Calculated properties

At the LC-ωPBE-D3(BJ)/SMD//B3LYP-D4 level, the Si-H bond of SiH3-H broken by aqueous OH⁻ in the presence of N(CH3)4⁺ (3 further explicit waters, etchant at 1 mol/L, its parts already together, associative path) (remark: this method missed its lab check; in ωB97M-V/SMD it lies below a neighboring minimum, so is no barrier from that side) shows a ΔG‡ for H transfer via TS3 measured from the separated reactants at 25 °C of 36.1 kJ/mol.
According to ωB97M-V//ωB97X-D3(BJ), the gas-phase dissociative ionization e⁻ + TeH(OtBu) → TeH⁺ + OtBu + 2 e⁻ (remark: not checked against measurements) has a 0 K thermochemical limit for the reaction of 11.10 eV.
According to r2SCAN+rVV10, the reaction Si-Si + NH3 → Si-NH2 + H-Si of one molecule with one Si-Si bond in x = 1.75 composition of a-SiOₓ modeled by Si40O70 (at one 2.32 Å bond picked as typical, with the attacked Si bonded to 3 O and 1 Si, and the leaving Si to 2 O and 2 Si at angles of 106°, 106° and 117° to the bond) (remark: barely checked against measurements; the glass is a bond-switching model; other bonds change too; probably about 0.2 eV too low, to judge by coupled cluster on molecules; includes the molecule's move from another atom, where it may react more easily; the search may have missed a lower form) has an activation energy E_a from the lowest-energy pre-reaction state at the bond of 2.97 eV.
According to DD-r2SCAN, the F interstitial (F(i)) in quartz (silicon dioxide) [No. 154] (net spin 0 μB at charge +1 and 1 μB at charge 0, in a metastable form at charge +1) (remark: the same atoms are lower as another defect; one vibration describes it poorly; from an extrapolated curve; such barriers missed their lab check, and real ones can be far lower) has a classical activation energy for electron capture at charge +1, from the CC diagram of 0.33 eV, a Marcus-theory energy barrier to electron capture, initial charge +1 of 0.53 eV, a classical hole capture barrier at charge 0 from the configuration coordinate diagram of 0.51 eV and a ΔE_b for h⁺ capture (Marcus), initial charge state 0 of 0.54 eV.
At the rev-vdW-DF2 level, CH3CH2I* → CH3CHI* + H* on Mo(110) precovered with 5.3 Br/nm² (1.12 nm² cell) (remark: this method missed its lab check on clean surfaces' barriers; the layer rearranges into a higher form than its reference, and a lower one may exist; the path may rise further; any barrier to entering the layer is left out; only an estimate, as no saddle converged; further bonds break past the saddle; the top lies below the separated reactants or products) shows an apparent activation barrier, referenced to the gas-phase reactant of -0.60 eV.
According to r²SCAN, a Si dangling bond (backed by three Si, a centre of the Pb family) near the interface of SiO2 on pseudomorphic Si0.75Ge0.25(110) with the in-plane lattice constant of Si (0.9 Å into the Si0.75Ge0.25 from interface 1, total charge 0, reaction: Si-H → bare Si + H on a nearby anion) (remark: one path at one site in one model; the end is hardly a minimum; the same calculation in HSE06 missed its lab check) has a reverse activation energy of 0.00 eV and a reaction energy (negative = exothermic) of 2.04 eV.
At the r²SCAN level, an O atom (bonded to 1 Ga and 2 Zn; 2.72 Å from the defect) at an O vacancy holding one H (charge -1; as H on metal; the missing O was bonded to 2 Ga and 1 Zn; nearest metals Ga at 1.4 Å, Ga at 1.6 Å, Zn at 1.7 Å, Zn at 3.2 Å and Zn at 3.3 Å) in amorphous GaZnO_x (Ga/Zn = 1/5) (remark: not checked against measurements; a learned potential made the glass; it may ionize in a larger cell; metals trap two of the electrons, and in HSE06 such forms are almost never as stable as charge +1; without the cell's charged background, about 0.2 eV higher per unit of positive charge; with the core hole its sign may differ) shows an initial-state ΔBE(O 1s) vs. the O mean in the defect-free film of -0.39 eV and an O 1s binding energy shift in the initial-state approximation, relative to the same atom without the defect of -0.18 eV.
According to ωB97M-V/SMD//B3LYP-D4, Zr(OH)3–OZr(OH)3 + H2O (aqueous Zr–O cleavage, ZrO2 cluster model) (1 further explicit water, in pure water, hydrolysis) (remark: this method missed its lab check; the change with temperature is unreliable; the metal has fewer neighbors than in many solids, so may react far more easily than its film; the metal may hold too few waters; ωB97M-V's barriers on metals are below measured ones; forms with a further bridge, which can be much lower, were left out) has an overall free-energy barrier ΔG‡ (80 °C, largest climb from the reactants or any earlier minimum) of 50.4 kJ/mol, a log10 of the reaction rate per bond in 1/s from the Eyring equation for pure water at 80 °C of 5.4, an overall free-energy barrier ΔG‡ (160 °C, largest climb from the reactants or any earlier minimum) of 51.0 kJ/mol and a log10 of the reaction rate per bond in 1/s from the Eyring equation for pure water at 160 °C of 6.8.